First-principles data

[HSE06] Y3RhSi3 (P-1), germanium replacing silicon (Ge_Si) (next to 1 Rh, 1 Si and 7 Y), 1 in 12: density of states within about 0.4 eV of the Fermi level = 0.429 states/eV per atom
[LDA] In3AsS2 (Immm), (001) slab, 11.9 Å film: density of states within about 0.2 eV of the Fermi level = 0.347 states/eV per atom
[HSE06] Cs2K2CdP2 (R-3m): formation energy = -0.36 eV/atom
[HSE12s] Sr2TiO3F2 (P4/nmm), (100) slab, 5.6 Å film: computed smallest direct gap = 5.057 eV
[r2SCAN] YRh2Sn (I4/mmm), (100) surface, 4.5 Å film: mean distance to the nearest neighbour = 2.643 Å, distance between the film's outermost nuclei = 2.670 Å, shortest distance between two atoms = 2.625 Å
[PBEsol] MnAu2Ga (Fm-3m), germanium replacing gallium (Ge_Ga), 1 in 8: substitution energy = 0.63 eV
[HSE06] AuGaSe2 (Pna2_1), (010) slab, 8.5 Å film: computed smallest direct gap = 2.688 eV
[r2SCAN] TaNbCu2Al2 (Amm2), neutral niobium-on-aluminum antisite defect (Nb_Al) (next to 2 Al, 4 Cu, 3 Nb and 3 Ta), 36-atom cell, from the pure elements: formation energy = 1.66 eV